First-principles data

compound; space group; theory; result
intermetallic RhPtRuAl₃; P4mm, No. 99; PBEsol; "elastic constant C33 377.4 GPa; elastic constant C44 109.8 GPa; Poisson's ratio (Hill average) 0.298; longitudinal speed of sound in a polycrystal 5.926 km/s; transverse speed of sound in a polycrystal 3.180 km/s; elastic Debye temperature 444.4 K"
Sc₂SeTe; P6₃/mmc, No. 194; PBEsol; "elastic constant C33 127.7 GPa; elastic constant C44 70.34 GPa; Poisson's ratio (Hill average) 0.262; longitudinal speed of sound in a polycrystal 4.984 km/s; transverse speed of sound in a polycrystal 2.832 km/s; elastic Debye temperature 333.8 K"
SrLaAg₂Ge₂ (strontium lanthanum silver germanide); P3̄m1, No. 164; PBEsol; "elastic constant C33 57.13 GPa; elastic constant C44 31.78 GPa; Drude plasma energy (mean over directions) 2.988 eV; Drude plasma energy (in the basal plane) 3.120 eV; Drude plasma energy (along c) 2.703 eV; resistivity times mean free path, ρλ (mean over directions) 21.64 10⁻¹⁶ Ω m²"
SnIn₄Te₇ (tin indium telluride); P3̄m1, No. 164; rVV10; "elastic constant C33 39.41 GPa; elastic constant C44 6.96 GPa; Poisson's ratio (Hill average) 0.359"
ZrNiCuSi₂ (zirconium nickel copper silicide); I4̄m2, No. 119; SOGGA; "elastic constant C33 293.9 GPa; elastic constant C44 110.1 GPa; Poisson's ratio (Hill average) 0.276; longitudinal speed of sound in a polycrystal 6.783 km/s; transverse speed of sound in a polycrystal 3.773 km/s; elastic Debye temperature 524.2 K"
Sc4PdNi2Cu; R-3m; PBEsol; "elastic constant C33 183.7 GPa; elastic constant C44 46.02 GPa; Poisson's ratio (Hill average) 0.322; longitudinal speed of sound in a polycrystal 5.431 km/s; transverse speed of sound in a polycrystal 2.784 km/s; elastic Debye temperature 367.5 K"
PbGe₇ (lead germanide); P3m1, No. 156; PBEsol; "elastic constant C33 112.8 GPa; elastic constant C44 26.90 GPa; Poisson's ratio (Hill average) 0.280; longitudinal speed of sound in a polycrystal 4.050 km/s; transverse speed of sound in a polycrystal 2.238 km/s; elastic Debye temperature 254.4 K"
AlRbAsH; P3m1, No. 156; PBEsol; "elastic constant C33 40.80 GPa; elastic constant C44 21.56 GPa; Poisson's ratio (Hill average) 0.240; longitudinal speed of sound in a polycrystal 4.297 km/s; transverse speed of sound in a polycrystal 2.513 km/s; elastic Debye temperature 293.6 K"